First-principles data

RbCaCoBr5 [C2/c] was studied in HSE, where its calculated E_gap equals 4.4 eV. La4CoPd3 [#25] was studied in r²SCAN, where its heat of formation equals -0.6 eV per atom. Ti5Ga3 [#193] was studied in r²SCAN, where its C11 equals 254 GPa, its C12 equals 92.7 GPa, its C13 equals 50.3 GPa, its C33 equals 240 GPa and its C44 equals 84.3 GPa. Within r²SCAN+rVV10 shifted to the HSE06 gap, BaPdH2Cl8 [#2] is found to have a long-wavelength limit of the optical refractive index n_∞ of 2.09, an ion-clamped dielectric constant of 4.38, a refractive index at 589 nm of 2.26, a long-wavelength birefringence of 0.103, a double refraction for 589 nm light of 0.135 and a lowest photon energy with direct absorption coefficient α_dir ≥ 1 μm⁻¹ of 2.60 eV. Within r²SCAN+U, BaMn2(PO4)2 [#142] is found to have a P–O nearest-neighbor distance of 1.54 Å, a Mn–O nearest-neighbor distance of 2.12 Å and a Ba–O nearest-neighbor distance of 2.74 Å. Within r²SCAN, Ra2MgMoO6 [#225] is found to have a hull distance of 0.0 meV atom⁻¹, an E_coh per atom of 5.52 eV per atom, a ρ of 7.97 g/cm³ and a formation energy E_f calculated with spin–orbit coupling (SOC) of -2.791 eV per atom. C13H13NO2 [#4] was studied in r²SCAN+rVV10, where its N 2p electron count per atom (filled states) equals 4.1 and its band center ε_2p − E_VBM of occupied N states equals -5.57 eV. Within r²SCAN+U+rVV10, C18H30Ni2O24Zn [#5] is found to have a heat of formation of -0.9 eV per atom. Within r²SCAN+U, Mg2MnSbO6 [#11] is found to have a C11 of 259 GPa, a C12 of 89.5 GPa, a C13 of 104 GPa, a C22 of 306 GPa, a C23 of 114 GPa and a C33 of 350 GPa. Within r²SCAN, Mg6GaSn5 [#10] is found to have a DOS at E_F with SOC of 0.37 per eV per atom. Within r²SCAN+rVV10, Bi6MnSe10 [#166] is found to have a G of 20.8 GPa, a Young's modulus of 52.3 GPa, a Poisson's ratio (μ) of 0.26, a ρ of 7.34 g/cm³, an inverse volume compressibility of 32.9 GPa and a universal elastic anisotropy (A_U) of 1.2. C15 YbAl2 was studied in r²SCAN, where its mean Bader effective charge Q_B of Yb equals 1.19 e and its mean Bader effective charge Q_B of Al equals -0.60 e.